{"formula": "HfSe", "sg": "I41md", "xc": "vdW-DF3-opt1", "minimum optical phonon frequency ω_min at the Γ point (imaginary modes negative) [cm-1]": 106.5}
{"formula": "In4P2AsSb", "sg": "R3m", "xc": "PET-OMat-S (machine-learned potential)", "remark": "without LO-TO splitting", "top zone-centre optical mode [cm-1]": 296}
{"formula": "HgHf2Ti", "sg": "P4/mmm", "xc": "RPA@r²SCAN", "formation enthalpy [eV per atom]": -0.07}
{"formula": "Rh2PtGa", "sg": "P4/mmm", "xc": "GGA-PBEsol", "formation enthalpy [eV per atom]": -0.34}
{"formula": "TiAs2S6", "sg": "R3", "case": "biaxial ε∥ = -1.5%, (0001) plane", "xc": "r²SCAN+D3(BJ)", "total energy per atom referenced to zero strain [meV atom⁻¹]": 2.833, "mean in-plane stress σ∥ (positive = tensile) [GPa]": -1.311}
{"formula": "Sc2PdRh", "sg": "P4/mmm", "xc": "GGA-PBEsol", "elastic constant C13 [GPa]": 115.7, "elastic constant C33 [GPa]": 179.2, "elastic constant C44 [GPa]": 55.34, "direction-averaged ωp [eV]": 5.409, "in-plane Drude plasma frequency [eV]": 4.764, "free-carrier plasma energy in the c direction [eV]": 6.510}
{"formula": "Ga2AlAs3", "sg": "Cmc21", "xc": "r²SCAN+D3(BJ)", "⟨ε∞⟩": 9.996, "polarization-averaged long-wavelength refractive index": 3.162}
{"formula": "AuCu3Hg4", "sg": "P4/mmm", "xc": "SG4", "density of states N(E) averaged over approximately EF ± 0.2 eV [states/eV per atom]": 0.273}
{"formula": "FeCo2In4", "sg": "I4/mmm", "xc": "GGA-PBEsol", "remark": "doubtful", "density of states N(E) averaged over approximately EF ± 0.4 eV [states/eV per atom]": 0.713, "electron spin polarization in an energy window around EF [%]": -17.17, "maximum local spin moment [μ_B]": 1.639}
{"formula": "Zr2TiAg", "sg": "P42/mmc", "xc": "EAM (force field)", "elastic constant C11 [GPa]": 196.2, "elastic constant C12 [GPa]": 55.51, "elastic constant C13 [GPa]": 60.99, "elastic constant C33 [GPa]": 210.3, "elastic constant C44 [GPa]": 12.12}
{"formula": "CuGa3P2S2", "sg": "P-4m2", "xc": "MACE-MPA-0 (machine-learned potential)", "minimum optical phonon frequency ω_min at the Γ point (imaginary modes negative) [cm-1]": 64.79}
{"formula": "InAlSTe", "sg": "Pm", "case": "biaxial ε∥ = -1%, (001) plane", "xc": "HSE", "computed smallest valence-to-conduction band gap at the same k-point [eV]": 1.968}
{"formula": "InAl3As4", "sg": "I-42m", "xc": "PBE0", "highest zone-center phonon frequency of the computed cell [cm-1]": 376.1}
{"formula": "SrCuSi", "sg": "P63/mmc", "xc": "r²SCAN+D3(BJ)-ATM", "computed E_gap [eV]": 0.00}
{"formula": "InGaNAs", "sg": "Pmn21", "xc": "HISS", "V/N [Å^3/atom]": 18.3}
{"formula": "In2Al3P5", "sg": "I-4m2", "case": "under 1 GPa pressure", "xc": "GFN1-xTB (tight binding)", "remark": "without LO-TO splitting", "top zone-centre optical mode [cm-1]": 399}
{"formula": "FeHCl6", "sg": "C2/m", "case": "under 2 GPa pressure", "xc": "DFT-LDA", "maximum local spin moment [μ_B]": 2.031}
{"formula": "Ta5Ti3C4", "sg": "Cm", "xc": "GGA-PBEsol", "V/N [Å^3/atom]": 13.3}
{"formula": "TiSnO4", "sg": "I-4m2", "case": "+4.5% biaxial strain in the (001) plane", "xc": "GGA-PBEsol", "remark": "without LO-TO splitting", "top zone-centre optical mode [cm-1]": 650}
{"formula": "Pd3AgAuSn", "sg": "Pm", "xc": "AM05", "remark": "doubtful: it includes the strain energy of another functional's geometry", "excess enthalpy over a mechanical mixture of Cmmm Pd3Ag2Sn and Cmmm Pd3Au2Sn [meV atom⁻¹]": -5.346}
{"formula": "Bi2GaO4F", "sg": "C2/m", "xc": "GGA-PBEsol", "remark": "without LO-TO splitting", "top zone-centre optical mode [cm-1]": 519}
{"formula": "Ti4Cr4C3N", "sg": "I4mm", "xc": "MACE-MPA-0 (machine-learned potential)", "isotropic shear modulus μ (Hill approximation) [GPa]": 150.3, "E_VRH [GPa]": 376.1, "highest zone-center phonon frequency of the computed cell [cm-1]": 606.9, "excess enthalpy over a mechanical mixture of P4/nmm TiCrN and P4/nmm TiCrC [meV atom⁻¹]": 14.03, "VRH Poisson's ratio": 0.251, "polycrystalline longitudinal elastic wave velocity vl [km s⁻¹]": 8.863}
{"formula": "Lu2NS", "sg": "R3m", "xc": "GGA-PBEsol", "intrinsic resistivity at 300 K [uOhm cm]": 29.7}
{"formula": "MnRh2", "sg": "C2/m", "case": "lattice parameters set to MnPd2 values", "xc": "GGA-PBEsol", "density of states N(E) averaged over approximately EF ± 0.2 eV [states/eV per atom]": 1.369, "electron spin polarization in an energy window around EF [%]": 41.29, "maximum local spin moment [μ_B]": 3.361}
{"formula": "SrCa2NAs", "sg": "P4/mmm", "xc": "PET-OMAD-S+D3(BJ) (machine-learned potential)", "isotropic shear modulus μ (Hill approximation) [GPa]": 55.38, "E_VRH [GPa]": 129.7, "elastic constant C11 [GPa]": 158.2, "elastic constant C12 [GPa]": 24.05, "elastic constant C13 [GPa]": 19.03, "elastic constant C33 [GPa]": 150.4}
{"formula": "BaMgSb", "sg": "I4/mmm", "xc": "HSE", "remark": "without LO-TO splitting", "top zone-centre optical mode [cm-1]": 215}
{"formula": "NbW4RuC6", "sg": "P-6m2", "xc": "GGA-PBEsol", "intrinsic resistivity at 300 K [uOhm cm]": 36.1}
{"formula": "Ga3AlSb4", "sg": "Pm", "xc": "r²SCAN", "V/N [Å^3/atom]": 29.0}
{"formula": "SrAlGaTe4", "sg": "I222", "xc": "TASK", "remark": "doubtful", "hole effective mass (harmonic mean over directions) [m₀]": 0.345}
{"formula": "K2Na2ZrS3Se", "sg": "Cm", "xc": "GGA-PBEsol", "isotropic shear modulus μ (Hill approximation) [GPa]": 4.64, "E_VRH [GPa]": 12.68, "VRH Poisson's ratio": 0.368, "polycrystalline longitudinal elastic wave velocity vl [km s⁻¹]": 3.266, "polycrystalline transverse sound velocity [km s⁻¹]": 1.493}
{"formula": "CaMg2Pt2", "sg": "I4/mmm", "xc": "r²SCAN", "V/N [Å^3/atom]": 20.5}
{"formula": "Pt3Cd", "sg": "R-3m", "xc": "PET-OMAD-S (machine-learned potential)", "V/N [Å^3/atom]": 15.7}